First-principles data

r2SCAN+rVV10 gives CO on amorphous SiO2 with 4.1 OH/nm² (molecularly adsorbed at 0.69 per nm²) (remark: this method missed its lab check; one small patch, and a learned potential made the glass; the surface is metastable, as it has a lower form) an energy of adsorption, negative when adsorption is favorable of -0.33 eV.
RPBE-D3//r2SCAN+rVV10 gives atomic O adsorbed on aminated monoclinic HfO2(001), with 3.8 bridging NH2 and 3.8 bridging OH per nm² (coverage 0.95 per nm²) (remark: not checked against measurements; the surface is metastable, as it has a lower form; at best metastable, as a reacted form is lower in r2SCAN+rVV10; a bond of the surface opens) an energy of adsorption, negative when adsorption is favorable of -3.06 eV and a binding energy relative to ½ O2 (negative = more stable than ½ O2) of -0.17 eV.
RPBE//rev-vdW-DF2 gives Si(CH3)3(OH) adsorbed on Mo(110) (remark: the same calculation in rev-vdW-DF2 missed its lab check) an Ead (negative = bound) of -0.13 eV and a ΔEf [CH4(g)/SiH4(g)/H2O(g)/H2(g) reference] of 0.18 eV.
RPBE-D3//r2SCAN+rVV10 gives Mn(EtCp)2 adsorbed on hydroxylated α-Al2O3(0001), with 15.3 bridging OH per nm² (molecularly adsorbed at 0.73 per nm²) (remark: not checked against measurements) an energy of adsorption, negative when adsorption is favorable of -1.06 eV.
HSE06-D3//r2SCAN+rVV10 predicts that Hf(MeCp)2Me(OMe) adsorbed on amorphous Si3N4 with 4.3 NH2 and 4.3 NH per nm² (molecularly adsorbed at 0.43 per nm²) (remark: not checked against measurements; one small patch, and a learned potential made the glass; the surface is metastable, as it has a lower form) has an energy of adsorption, negative when adsorption is favorable of -1.15 eV.
ωB97M-V//r2SCAN+rVV10 predicts that CH2F2 adsorbed on Si(100)-(2×1), with one OH and one H on each dimer, and every OH on the same side of the row (coverage 0.85 per nm², intact) (remark: not checked against measurements) has an energy of adsorption, negative when adsorption is favorable of -0.36 eV.
optB88-vdW//rev-vdW-DF2 gives adsorbed RuO2 on Ru(0001) with preadsorbed O at 3.9 atoms/nm² (lateral cell area: 1.02 nm²) (remark: the same calculation in rev-vdW-DF2 missed its lab check on clean surfaces; the layer rearranges into a higher form than its reference, and a lower one may exist) an Ead (negative = bound) of -4.27 eV and an adsorption energy relative to that on the clean surface (positive = destabilized) of 0.68 eV.